rubidium strontium iodide RbSrI3 (Pnma) by RPBE (remark: doubtful) => directional harmonic mean hole mass ⟨1/mh*⟩⁻¹ 1.099 mₑ
YGaAl2N4 (Pm), on the lattice of InGaAl2N4 by DFT (LDA) => directional harmonic mean hole mass ⟨1/mh*⟩⁻¹ 2.472 mₑ
rhombohedral Al4C3 by DFT (PBEsol) => directional harmonic mean hole mass ⟨1/mh*⟩⁻¹ 0.738 mₑ
lithium strontium niobium oxide Li2SrNb2O7 (Cmcm), -0.5% uniaxial strain along [010] by DFT (PBEsol) (remark: doubtful) => directional harmonic mean hole mass ⟨1/mh*⟩⁻¹ 2.524 mₑ
O3Br, sheet by DFT (PBEsol) => directional harmonic mean hole mass ⟨1/mh*⟩⁻¹ 1.816 mₑ
ordered MoS1.25Se0.75 (P3m1) by SCAN => directional harmonic mean hole mass ⟨1/mh*⟩⁻¹ 0.911 mₑ
ordered ZnSn0.5Ge0.5O3 (R3), +2.25% biaxial strain in the (0001) plane, other dimensions held by GLLB-SC (remark: doubtful) => directional harmonic mean hole mass ⟨1/mh*⟩⁻¹ 3.786 mₑ
indium aluminum nitride In2AlN3 (P3m1), -2% biaxial strain in the (0001) plane by DFT (PBE) (remark: doubtful: the gap is so narrow that the bands may be inverted) => directional harmonic mean hole mass ⟨1/mh*⟩⁻¹ 0.174 mₑ
ordered Hg0.5Mg0.5S (P3m1) by PBE+D3(BJ) => directional harmonic mean hole mass ⟨1/mh*⟩⁻¹ 0.345 mₑ, G_Hill 15.25 GPa, polycrystalline Young's modulus (Hill) 42.04 GPa, c11 79.76 GPa, c12 51.05 GPa
brookite O2Ti (Pbca), +1.6% biaxial strain in the (010) plane, other dimensions held by GFN1-xTB (tight binding) => directional harmonic mean hole mass ⟨1/mh*⟩⁻¹ 3.610 mₑ, energy difference ΔE with respect to the unstrained lattice 4.663 meV atom⁻¹, mean in-plane stress (negative in compression) 4.672 GPa [experimental value: unstrained O2Ti (anatase, I41/amd): hole mass = 0.8 m_e (298 K)]
HfO9Sr3TiZr (Amm2) by DFT (LDA) => directional harmonic mean hole mass ⟨1/mh*⟩⁻¹ 1.338 mₑ
GeSe, two-dimensional structure, on the lattice of GeTe by DFT (PBE) => directional harmonic mean hole mass ⟨1/mh*⟩⁻¹ 0.311 mₑ
BiGe2KO6 (I-42m) by r2SCAN+rVV10 (remark: doubtful) => directional harmonic mean hole mass ⟨1/mh*⟩⁻¹ 1.312 mₑ
barium titanium platinum oxide Ba4Ti2PtO10 (Cmce), +3% uniaxial strain along [010] by DFT (PBEsol) (remark: doubtful) => directional harmonic mean hole mass ⟨1/mh*⟩⁻¹ 2.752 mₑ, energy difference ΔE with respect to the unstrained lattice 4.484 meV atom⁻¹
HfS2 (P63mc) by DFT (LDA) => directional harmonic mean hole mass ⟨1/mh*⟩⁻¹ 0.744 mₑ
Ruddlesden–Popper Li2O7SrTa2 (I4/mmm) by DFT (PBEsol) => directional harmonic mean hole mass ⟨1/mh*⟩⁻¹ 1.520 mₑ